First-principles data

Al6CuTa (space group P4/mmm), neutral point defect Vac_Al (next to 8 Al and 4 Ta), supercell of 32 atoms
functional: hybrid DFT (HSE06)
electronic density of states near the Fermi level (within about 0.4 eV): 0.411 states/eV per atom

Pt10Na3Si5 (space group R32), point defect Au_Pt (site 1 of 3), on 1 of 20 sublattice sites
functional: MN15-L
electronic density of states near the Fermi level (within about 0.4 eV): 0.286 states/eV per atom

Zn2CuPd (space group Fm-3m), neutral point defect Zn_Cu, supercell of 32 atoms
functional: DFT (r2SCAN)
electronic density of states near the Fermi level (within about 0.4 eV): 0.283 states/eV per atom

GeSi3C3Sn (space group P1), point defect P_C (site 6 of 6), on 1 of 12 sublattice sites
functional: DFT (LDA)
electronic density of states near the Fermi level (within about 0.4 eV): 0.166 states/eV per atom

Ca2Co4Ge3P (space group P4mm), neutral Ge-on-P antisite, 40-atom cell
functional: r2SCAN+rVV10
electronic density of states near the Fermi level (within about 0.4 eV): 0.497 states/eV per atom
spin polarisation near the Fermi level: 14.19 %
total spin magnetic moment of the cell: 2.937 μB
largest single-site spin moment (m_max): 0.487 μB

Pd3Ni5Ge4 (space group Pm), Cu substituting for Pd (site 1 of 3), 1 in 6
functional: r2SCAN+SOC
electronic density of states near the Fermi level (within about 0.4 eV): 0.469 states/eV per atom

CaPtSb (space group Pnma), As substituting for Sb, 25% As
functional: HISS
electronic density of states near the Fermi level (within about 0.4 eV): 0.321 states/eV per atom

MoTa2ZrS8 (space group Pmm2), neutral point defect Vac_Ta (site 2 of 2), supercell of 24 atoms
functional: rVV10
remark: doubtful: the cell, or its vacuum, may be too small for this result
electronic density of states near the Fermi level (within about 0.4 eV): 0.463 states/eV per atom
spin polarisation near the Fermi level: 4.31 %
total spin magnetic moment of the cell: 1.386 μB
largest single-site spin moment (m_max): 0.330 μB

FeGe2 (space group I4/mcm), Au substituting for Ge, 1 in 16
functional: hybrid DFT (HSE06)
electronic density of states near the Fermi level (within about 0.4 eV): 0.251 states/eV per atom
spin polarisation near the Fermi level: 11.14 %
largest single-site spin moment (m_max): 2.498 μB

Al3SrSi (space group I4mm), neutral point defect Vac_Si, supercell of 45 atoms
functional: HSEsol
electronic density of states near the Fermi level (within about 0.4 eV): 0.293 states/eV per atom

InSc4GeC2 (space group P-6m2)
functional: MS-B86bl
electronic density of states near the Fermi level (within about 0.4 eV): 0.374 states/eV per atom

Al5Co (space group P-3m1), point defect Ge_Al (site 2 of 3), on 1 of 20 sublattice sites
functional: AM05+SOC
electronic density of states near the Fermi level (within about 0.4 eV): 0.529 states/eV per atom
total spin magnetic moment of the cell: 1.636 μB
largest single-site spin moment (m_max): 0.459 μB
highest atom-resolved orbital moment m_L in absolute value: 0.016 μB

NbTa2Hf3C6 (space group P-3m1), neutral point defect Ta_Hf (site 2 of 2), supercell of 36 atoms
functional: AM05
electronic density of states near the Fermi level (within about 0.4 eV): 0.283 states/eV per atom

Zn2Ba (space group Imma), point defect Sr_Ba, on 1 of 8 sublattice sites
functional: WC
electronic density of states near the Fermi level (within about 0.4 eV): 0.642 states/eV per atom

Pt13Rh3 (space group Amm2), neutral point defect Vac_Rh (next to 11 Pt and 1 Rh), supercell of 32 atoms
functional: r2SCAN-L
electronic density of states near the Fermi level (within about 0.4 eV): 1.553 states/eV per atom

Hf4CN2 (space group I-4m2), Cl substituting for N (site 1 of 2), 1 in 10
functional: revTPSS
electronic density of states near the Fermi level (within about 0.4 eV): 0.466 states/eV per atom

Cu3NiO6 (space group Cmmm)
functional: hybrid DFT (HSE06)
electronic density of states near the Fermi level (within about 0.4 eV): 0.021 states/eV per atom
spin polarisation near the Fermi level: -29.24 %
largest single-site spin moment (m_max): 1.092 μB

PdIr2Y4 (space group C2/m)
functional: DFT (r2SCAN)
electronic density of states near the Fermi level (within about 0.4 eV): 0.493 states/eV per atom

AlTi2N MAX phase
functional: WC
electronic density of states near the Fermi level (within about 0.4 eV): 0.447 states/eV per atom

GaAlHf8Ge2B4 (space group Imm2)
functional: optPBE-vdW
remark: doubtful: the cells may differ in a second way, such as a distortion that only some of them made, so their differences needn't come from the stated change
electronic density of states near the Fermi level (within about 0.4 eV): 0.540 states/eV per atom

TiSc2B6 (space group P-31m), point defect Hf_Sc, on 1 of 12 sublattice sites
functional: HSEsol
electronic density of states near the Fermi level (within about 0.4 eV): 0.204 states/eV per atom

AgRuY2C (space group P4/mmm), point defect Cu_Ag, on 1 of 6 sublattice sites
functional: DFT (r2SCAN)
electronic density of states near the Fermi level (within about 0.4 eV): 0.437 states/eV per atom

Mg4BaGe3 (space group P4/mmm), neutral point defect Vac_Ge (5-fold site), supercell of 32 atoms
functional: DFT (r2SCAN)
electronic density of states near the Fermi level (within about 0.4 eV): 0.139 states/eV per atom

InTi2Hf (space group P4/mmm), neutral point defect Hf_In, supercell of 32 atoms
functional: hybrid DFT (HSE06)
electronic density of states near the Fermi level (within about 0.4 eV): 0.811 states/eV per atom

ScMo5 (space group Cmmm), neutral Sc vacancy, 36-atom cell
functional: DFT-PBEsol
electronic density of states near the Fermi level (within about 0.4 eV): 0.761 states/eV per atom

Ga2Ru2YC (space group P4/mmm)
functional: hybrid DFT (HSE06)
electronic density of states near the Fermi level (within about 0.4 eV): 0.331 states/eV per atom

WTa5 (space group Cmmm), neutral point defect Ta_W, supercell of 24 atoms
functional: TM
electronic density of states near the Fermi level (within about 0.4 eV): 1.161 states/eV per atom

Ga2Pd2SrBa (space group P-3m1), neutral point defect Ba_i, supercell of 24 atoms
functional: r2SCAN-L
electronic density of states near the Fermi level (within about 0.4 eV): 0.645 states/eV per atom

Mo2CrMn3 (space group R-3m), Ni substituting for Cr, 1 in 4
functional: BLYP
electronic density of states near the Fermi level (within about 0.4 eV): 1.321 states/eV per atom

Sb8Se3 (space group C2/m)
functional: DFT (LDA)
electronic density of states near the Fermi level (within about 0.4 eV): 0.167 states/eV per atom

Pt2Mo5Nb (space group P-4m2), neutral point defect Vac_Mo (site 1 of 2), supercell of 32 atoms
functional: hybrid DFT (HSE06)
electronic density of states near the Fermi level (within about 0.4 eV): 0.802 states/eV per atom

NbSi4C5 (space group I-4m2), point defect B_C (site 2 of 3), on 1 of 25 sublattice sites
functional: DFT (r2SCAN)
electronic density of states near the Fermi level (within about 0.4 eV): 0.264 states/eV per atom